Formula & Symmetry & Case & Functional & Remark & Result \\
\hline
D019 Co₃Mo & - & Re_Mo, dopant: Re, 25% & DFT (PBEsol) & - & lattice parameter a 5.032 Å; c lattice constant 4.027 Å; average of the 12 shortest interatomic distances from the doping site 2.504 Å; ΔV/V (per-atom volumes) -0.348 % \\
CoMn₂Sn & F4̄3m & Cr_Mn (next to 4 Mn and 4 Sn), site fraction 1/16 & PBEsol+DMFT & - & largest persistent d-electron local moment in the paramagnet 3.578 Bohr magnetons; largest instantaneous d-electron local moment 3.724 Bohr magnetons \\
(010)-oriented Al₃Au₃La surface & Pmmn & 10.6 Å thin film & HSE12 & - & vacuum work function 4.12 eV \\
ScCuSe2 & P2/m & Br substituting for Se (next to 2 Cu and 3 Sc), 6.25% Br & hybrid DFT (HSE06) & - & computed largest Eg near the Fermi energy 1.144 eV; computed energy of the lowest unoccupied state relative to the highest occupied state 0.000 eV \\
As₄GeSnTe₈ & C2/m & - & hybrid DFT (HSE06) & - & computed bandgap 0.40 eV \\
BaScAs & P4/nmm & - & optB88-vdW & doubtful: it includes the strain energy of another functional's geometry & ΔEf -0.99 eV atom⁻¹ \\
L10 CoPt & P4/mmm & Rh_Pt, site fraction 1/16 & r2SCAN-L & doubtful: it includes the strain energy of another functional's geometry & substitutional energy 0.28 eV \\
Bi₂S₃Sb₂Te₃ & - & isolated sheet & HSE12 & - & E_vac − E_VBM 5.49 eV \\